Computed values

CsCl-type PdAl, lead atom occupying an aluminum lattice site (PbAl), 1-in-16 replacement by DFT (PBEsol) -> DOS near EF (about ±0.4 eV) 0.341 states/eV per atom
Ti4Ta2CoNi (space group #123) by mBEEF -> DOS near EF (about ±0.4 eV) 0.981 states/eV per atom
Sr2MnPt3Si4 (space group #115), gallium atom occupying a silicon lattice site (GaSi) (site 3 of 3), x_Ga = 25% by HSE06 hybrid DFT -> DOS near EF (about ±0.4 eV) 0.376 states/eV per atom, electron spin polarization in an energy window around EF -2.72 %, total spin moment ms of the cell 4.025 μ_B, maximum site-projected spin moment 4.244 μ_B
Nb3Ru4Al (space group #123), neutral aluminum-on-niobium antisite defect (AlNb) (14-fold site), periodic cell with 32 atoms by vdW-DF3-opt2 -> DOS near EF (about ±0.4 eV) 0.753 states/eV per atom
CaNi2SiAs (space group #107), phosphorus atom occupying an arsenic lattice site (PAs), 1-in-5 replacement by HSE06 hybrid DFT -> DOS near EF (about ±0.4 eV) 0.384 states/eV per atom
Heusler TiCu2Al by DFT-LDA -> DOS near EF (about ±0.4 eV) 0.455 states/eV per atom
ScIrPtZn (space group F-43m) by vdW-DF-cx -> DOS near EF (about ±0.4 eV) 0.371 states/eV per atom
Pt6Cu5Al (space group C2/m) by mBEEF -> DOS near EF (about ±0.4 eV) 0.621 states/eV per atom
Y3Sc2GaSe6 (space group #8) by r2SCAN meta-GGA -> DOS near EF (about ±0.4 eV) 0.467 states/eV per atom, Hill shear modulus 41.21 GPa, Hill Young's modulus EH 102.5 GPa, excess enthalpy over a mechanical mixture of R3m YScSe2 and R3m YGaSe2 18.89 meV/atom, polycrystalline Poisson's ratio ν (Hill average) 0.244, longitudinal sound velocity vl (polycrystalline) 4.751 km s⁻¹
Zr3NbC2N2 (space group P-6m2), W substituting for Nb, 1 in 4 by DFT (PBEsol) -> DOS near EF (about ±0.4 eV) 0.307 states/eV per atom
HfTi7Zn4N4 (space group #12), closely spaced impurity pair by r2SCAN+SOC -> DOS near EF (about ±0.4 eV) 0.474 states/eV per atom
BaMg2 (space group P63/mmc) by HSE06 hybrid DFT -> DOS near EF (about ±0.4 eV) 0.680 states/eV per atom
SrPt2As2 (space group #14), (010) surface, 4.5 Å thick by r2SCAN meta-GGA -> DOS near EF (about ±0.4 eV) 0.400 states/eV per atom
Ca2Sc3Se6 (space group #12) by AM05 -> DOS near EF (about ±0.4 eV) 0.358 states/eV per atom
FePt6Cu (space group #123), zinc atom occupying a copper lattice site (ZnCu), 1-in-4 replacement by DFT (PBEsol) -> DOS near EF (about ±0.4 eV) 0.860 states/eV per atom, electron spin polarization in an energy window around EF -8.71 %, total spin moment ms of the cell 16.25 μ_B, maximum site-projected spin moment 3.231 μ_B
V2AlC MAX phase (space group P63/mmc) by r2SCAN meta-GGA -> DOS near EF (about ±0.4 eV) 0.537 states/eV per atom